MACE-MPA-0 (machine-learned potential) predicts that the S$_\text{Se}^{0}$ defect (next to 4 Zn) in ordered Cd$_{0.4}$Zn$_{0.6}$S$_{0.4}$Se$_{0.6}$ (Cm) (30-atom supercell, elemental reference states) has an energy of formation of -0.05 eV. OFR2 gives the point defect V_Al⁰ (next to 8 Al, 2 Mo and 2 Ti) in TiWMoAl9 (Fmm2) (relative to the pure elements, supercell of 36 atoms) (remark: doubtful: it includes the strain energy of another functional's geometry) an energy of formation of 1.42 eV. r2SCAN meta-GGA gives the v$_\text{Ge}^{0}$ defect (site 1 of 7) in ordered Sn$_{0.4375}$Ge$_{0.4375}$Si$_{0.125}$ (P3m1) (48-atom supercell, elemental reference states) (remark: doubtful) an energy of formation of 2.15 eV. PET-MAD-S 1.6 (machine-learned potential) predicts that the v$_\text{S}^{0}$ defect in Ag$_3$FrS$_2$ (P-3m1) (36-atom supercell, elemental reference states) (remark: doubtful: it relaxed to a cell whose proportions differ from the given one's by over 8%) has an energy of formation of 2.36 eV. HSE06 hybrid DFT predicts that the v$_\text{Ru}^{0}$ defect in RuW$_2$Ta$_2$ (I4/mmm) (25-atom supercell, elemental reference states) (remark: doubtful: it includes the strain energy of another functional's geometry) has an energy of formation of 2.53 eV. r2SCAN meta-GGA gives a neutral Zr vacancy in C15 ZrMo2 (Fd-3m) (24-atom cell, Zr-rich) an energy of formation of 5.75 eV. r2SCAN meta-GGA predicts that the Al$_\text{Mn}^{0}$ defect in Al$_2$Mn$_2$LaC (P4/mmm) (24-atom supercell, elemental reference states) (remark: doubtful: the cell may not be fully relaxed) has an energy of formation of 0.83 eV. TM gives the Al$_\text{Hf}^{0}$ defect in ordered HfGa$_{0.5}$Al$_{1.5}$ (R-3m) (24-atom supercell, elemental reference states) (remark: doubtful: it includes the strain energy of another functional's geometry) an energy of formation of 1.88 eV. PET-MAD-S 1.6 (machine-learned potential) gives the v$_\text{Y}^{0}$ defect in ScYSe$_2$ (R3m) (28-atom supercell, elemental reference states) an energy of formation of 1.44 eV. SevenNet-l3i5 (machine-learned potential) predicts that the S$_\text{i}^{0}$ defect in Sn$_3$Ge$_3$STe$_5$ (P1) (24-atom supercell, elemental reference states) (remark: doubtful) has an energy of formation of 0.89 eV. r²SCAN+D4 predicts that a neutral Al vacancy (6-fold site) in Ba4SrGaAl5 (P-6m2) (33-atom cell, from the pure elements) has an energy of formation of 1.43 eV. PET-OMat-S (machine-learned potential) gives the v$_\text{Ni}^{0}$ defect in NiCeSb$_2$ (P4/nmm) (32-atom supercell, elemental reference states) an energy of formation of 0.30 eV. DFT (PBEsol) predicts that the v$_\text{Hf}^{0}$ defect (site 1 of 3) in Ti$_2$Hf$_5$C$_7$ (C2/m) (42-atom supercell, elemental reference states) has an energy of formation of 9.62 eV. DFT-LDA gives the v$_\text{Si}^{0}$ defect in ordered Sn$_{0.125}$Ge$_{0.75}$Si$_{0.125}$ (Cm) (32-atom supercell, elemental reference states) an energy of formation of 1.53 eV. r2SCAN meta-GGA gives the v$_\text{Ga}^{0}$ defect in GaSr$_3$O (Pm-3m) (40-atom supercell, elemental reference states) (remark: doubtful) an energy of formation of 1.34 eV. r²SCAN+rVV10 predicts that a neutral S vacancy (site 7 of 9) in Ta2W3S9Se (R3m) (45-atom cell, from the pure elements) has an energy of formation of 3.13 eV. r2SCAN meta-GGA gives the v$_\text{Zn}^{0}$ defect (site 2 of 2) in Zn$_2$IrTa (I-4m2) (32-atom supercell, elemental reference states) an energy of formation of 0.55 eV. PET-MAD-S 1.6 (machine-learned potential) predicts that the B$_\text{Al}^{0}$ defect in AlMg$_3$B$_8$ (P6/mmm) (48-atom supercell, elemental reference states) has an energy of formation of 3.24 eV. HSE06 hybrid DFT gives the v$_\text{Te}^{0}$ defect in InNi$_2$Te (Pbcm) (32-atom supercell, elemental reference states) (remark: doubtful: it includes the strain energy of another functional's geometry) an energy of formation of 2.58 eV. DFT (PBEsol) predicts that a neutral Ar interstitial in Zr3SnTe8 (P63mc) (24-atom cell, from the pure elements) has an energy of formation of 1.95 eV. r2SCAN meta-GGA predicts that the v$_\text{Ga}^{0}$ defect (site 6 of 6) in AlGa$_6$As$_6$Sb (R3m) (42-atom supercell, elemental reference states) has an energy of formation of 2.53 eV. HSE06 hybrid DFT predicts that the O$_\text{i}^{0}$ defect in TiBa$_2$Se$_4$ (P2$_1$/m) (28-atom supercell, elemental reference states) (remark: doubtful: it includes the strain energy of another functional's geometry) has an energy of formation of -1.11 eV. SevenNet-l3i5 (machine-learned potential) predicts that a neutral Rh vacancy (next to 2 Cr and 10 Rh) in CrRh7 (Fm-3m) (32-atom cell, Rh-rich) has an energy of formation of 1.08 eV. DFT-LDA gives the Sn$_\text{i}^{0}$ defect in SnHf$_2$Se$_5$Te (Cm) (27-atom supercell, elemental reference states) (remark: doubtful: it includes the strain energy of another functional's geometry) an energy of formation of -0.64 eV. MS-PBEl predicts that a neutral Fr vacancy in Fr2HgF6 (Fm-3m) (36-atom cell, from the pure elements) (remark: doubtful: it includes the strain energy of another functional's geometry) has an energy of formation of 5.85 eV. rev-vdW-DF2 gives the W$_\text{In}^{0}$ defect (13-fold site) in In$_3$WTi$_4$ (P4/mmm) (32-atom supercell, elemental reference states) (remark: doubtful: it includes the strain energy of another functional's geometry) an energy of formation of 0.29 eV. r²SCAN+D3(BJ)-ATM gives the v$_\text{Zr}^{0}$ defect (6-fold site) in Pd$_4$Zr$_3$Ge$_2$Si$_2$ (C2/m) (33-atom supercell, elemental reference states) an energy of formation of 3.20 eV. DFT (PBEsol) predicts that a neutral Sn-on-Ge antisite (site 5 of 10) in SnGe5 (P3m1) (48-atom cell, Sn-rich) has an energy of formation of 0.19 eV. rev-vdW-DF2 gives the Sc$_\text{Hf}^{0}$ defect in Hf$_6$ScN$_8$ (Fm-3m) (30-atom supercell, elemental reference states) (remark: doubtful: it includes the strain energy of another functional's geometry) an energy of formation of -0.08 eV. r2SCAN meta-GGA gives the Ca$_\text{i}^{0}$ defect in Rh$_4$TiCa$_2$As$_3$ (P-4m2) (30-atom supercell, elemental reference states) an energy of formation of 3.13 eV. HSE06 hybrid DFT predicts that the v$_\text{In}^{0}$ defect (site 2 of 2) in SnIn$_2$SrO$_6$ (R3) (40-atom supercell, elemental reference states) (remark: doubtful: it includes the strain energy of another functional's geometry) has an energy of formation of 9.62 eV. DFT (PBEsol) predicts that a neutral Ga-on-Fe antisite in Hf2FeIr2CoGa2 (P-4m2) (32-atom cell, from the pure elements) (remark: doubtful) has an energy of formation of 0.93 eV.